At the PBEsol+DMFT level, Co6NiGe (P-6m2) ((0001)-plane biaxial strain: +1.5%, cell clamped out of plane) shows a largest long-lived d-shell local moment in the paramagnetic state of 0.736 Bohr magnetons, a maximum equal-time d-shell moment of 1.583 Bohr magnetons and a quasiparticle mass renormalization of 2.181. At the PBEsol+DMFT level, Cr2MoAu12 (I4/m) shows a largest long-lived d-shell local moment in the paramagnetic state of 4.356 Bohr magnetons and a maximum equal-time d-shell moment of 4.436 Bohr magnetons.